Simulation summary

## TiBiMn2O6 (R3)
PET-OMat-S (machine-learned potential) results
lowest zone-centre optic mode frequency (negative when imaginary): -410.0 cm^-1

## TaW2Mo2C5 (P3m1), P3m1 order with 7% unlike pairs
DFT (r2SCAN) results
remark: doubtful: it includes the strain energy of another functional's geometry
energy difference ΔE with respect to the P3m1 arrangement having 20% dissimilar-atom pairs: -0.599 meV/atom

## trigonal MnCdSeTe (P3m1)
WC results
magnetization M: 1.22 μB per atom

## rhombohedral TiVO$_{3}$ (R3c)
PBE+U results
largest single-site spin moment (m$_{max}$): 2.427 μ_B

## L12 Ni3Fe (Pm-3m)
DFT (PBEsol) results
average DOS within approximately ±0.2 eV of the Fermi level: 0.757 states/eV per atom
spin polarization near E$_{F}$: -58.88 %
largest single-site spin moment (m$_{max}$): 2.828 μ_B
lab value: ordered moment 2.97 μB (Cu3Au type, for Fe, ordered, neutron diffraction)

## trigonal ordered Ga$_{0.75}$Al$_{0.25}$Sb (P3m1)
PET-OMAD-S (machine-learned potential) results
volume per atom: 28.7 Å³/atom

## monoclinic In$_{5}$AlP$_{6}$ (Cm), +3% uniaxial deformation along [001], cell otherwise fixed
DFT (r2SCAN) results
average nearest-neighbor distance: 2.514 Å
shortest center-to-vertex distance in the Al coordination polyhedron: 2.399 Å
d$_{max}$ from Al to its first coordination shell: 2.453 Å

## Ti2SeS (Imm2)
DFT (PBEsol) results
mean Fermi speed: 2.168 10⁵ m/s

## cubic Ge$_{7}$C (P$\bar{4}$3m), -1.5% biaxial strain parallel to (001)
SevenNet-l3i5 (machine-learned potential) results
strain energy: 2.023 meV/atom
average in-plane stress (tensile positive): -1.023 GPa

## Sn2Si3Ge5 (I-4m2), -2.4% uniaxial strain along [110]
SevenNet-l3i5 (machine-learned potential) results
volume per atom: 24.4 Å³/atom

## tetragonal TiTaC$_{2}$ (P4/mmm)
DFT (r2SCAN) results
bulk modulus B: 305 GPa

## Ga4Te2SeS (P3m1)
HSEsol results
calculated lowest direct band-gap energy E$_{dir}$: 1.025 eV